First-principles data

3C-SiC (space group F-43m), Fe on Si's site, charge -1, 5 unpaired electrons, no free-carrier scattering, 1e20 defects/cm³ | r²SCAN + T-matrix and Boltzmann transport (remark: this method missed its lab check on dopants that give free carriers; the defect's scattering is probably a little low; leaves out scattering by the defect's spin or reorientation; may not be converged in the phonon mesh) | phonon thermal conductivity degradation (T = 300 K) 48 % | added lattice thermal resistivity Δ(1/κ_L) at 300 K 1.8 m K/kW